With DFT (r2SCAN), we obtain for Y$_2$NbPt$_9$ (P4/mmm) a cell volume per atom of 16.7 A^3/atom.

Calculations on ordered Cs$_{0.5}$Rb$_{0.5}$PbBi (Imm2) with r²SCAN + spin-orbit coupling yield a valence-band spin splitting of 210 meV, a coefficient α of the SOC-induced valence-band spin splitting of 1.1 eV Å and an energy separation of the spin-split conduction bands of 130 meV.

With r²SCAN+rVV10, we obtain for C$_{12}$H$_{21}$NO (P2$_1$) a stiffness matrix element C$_{44}$ of 8.6 GPa, a stiffness matrix element C$_{55}$ of 6.6 GPa, a stiffness matrix element C$_{66}$ of 9.6 GPa, a stiffness matrix element C$_{15}$ of 0.7 GPa, a stiffness matrix element C$_{25}$ of 2.2 GPa and a stiffness matrix element C$_{35}$ of 1.9 GPa.

Calculations on ScMg$_{15}$ (P$\bar{6}$m2) with DFT (r2SCAN) yield an interband ε$_2$ at 0.5 eV of 213, an interband ε$_2$ at 0.75 eV of 125, an interband ε$_2$ at 1 eV of 64, an interband ε$_2$ at 1.25 eV of 38, an interband ε$_2$ at 1.5 eV of 22 and an interband ε$_2$ at 2 eV of 14.